According to ωB97X-D3(BJ), gaseous CoCp(NMe3)⁻ (quartet, in loosely held pieces, anion of: (cyclopentadienyl)(trimethylamine)cobalt) (remark: the ion is at best metastable) has a Hirshfeld charge on the Co atom of -0.35 e and a Hirshfeld spin population on the Co atom of 2.75.
At the ωB97X-D3(BJ) level, gaseous Co(CO)(NO)(py) (name: carbonyl(nitrosyl)(pyridine)cobalt) shows a Hirshfeld charge on the Co atom of 0.07 e, a Hirshfeld charge on the carbonyl ligand of -0.08 e, a Hirshfeld charge on the nitrosyl ligand of -0.27 e and a Hirshfeld charge on the pyridine ligand of 0.28 e.